C5 F2 La2 N4 Si7 (Cmc2$_1$)
functional: r²SCAN
energy of formation: -1.30 eV/atom

cesium hexafluorotantalate (R$\bar{3}$)
functional: r2SCAN+rVV10
energy of formation: -3.56 eV/atom

F9 O1 V2 (P$\bar{1}$)
functional: r2SCAN+U+rVV10
energy of formation: -2.59 eV/atom

Ni1 O4 Pd3 (Fmmm)
functional: r2SCAN+U
energy of formation: -0.75 eV/atom

C1 S1 Y2 (R$\bar{3}$m)
functional: r²SCAN
energy of formation: -1.54 eV/atom

Ba1 La1 S4 Sc2 Se2 Tl1 (Cc)
functional: r²SCAN
energy of formation: -2.03 eV/atom

Fe3 Zn1 (Pm$\bar{3}$m)
functional: revTPSS
energy of formation: 0.02 eV/atom

Ba1 P6 Pt4 Si6 (R$\bar{3}$)
functional: r2SCAN+rVV10
energy of formation: -0.76 eV/atom

Nb4MoSiP2 (I4/mcm)
functional: r²SCAN
energy of formation: -0.79 eV/atom

Al1 Ga1 O6 Te1 (P$\bar{4}$2$_1$m)
functional: HSE06
energy of formation: -1.87 eV/atom

VFe6Co (I4/mmm)
functional: r²SCAN
energy of formation: -0.11 eV/atom

Be2 Ge1 N4 Si1 (Pc)
functional: HSE06
energy of formation: -1.00 eV/atom

As1 Ge1 Pd2 (Pmn2$_1$)
functional: r²SCAN
energy of formation: -0.35 eV/atom

B1 La1 N2 (P2$_1$)
functional: r2SCAN+rVV10
energy of formation: -1.57 eV/atom

Cd1 Ni1 (P4/mmm)
functional: r²SCAN
energy of formation: 0.08 eV/atom

CaZr2N3 (P-3m1)
functional: r²SCAN
energy of formation: -1.84 eV/atom